Simulation summary

| compound | case | method | remark | result |
|---|---|---|---|---|
| ZnO:Ce (P63mc, [Ce] = 1.2×10²¹ cm⁻³, 2.78% of Zn sites) | periodic array of neutral dopants, at the undoped r2SCAN lattice, site symmetry m, no spin-orbit coupling | HSE06 on r2SCAN geometries | not checked against measurements; another form is close in energy, and other methods may prefer it | VBM shift upon doping, with host-core alignment -0.020 eV; unfolded spectral weight of the valence band maximum 90 %; Ce contribution to the valence band maximum 0.1 %; CBM shift upon doping, with host-core alignment -0.027 eV; conduction-band-edge spectral weight after doping 79 %; Ce contribution to the conduction band minimum 11 % |
| gas-phase dissociative electron attachment e⁻ + TaO(OH)(OtBu)2 → Ta(OH)(OtBu)2 + O⁻ | - | r2SCAN-D4//ωB97X-D3(BJ) | not checked against measurements | reaction threshold energy from thermochemistry at 0 K 6.78 eV |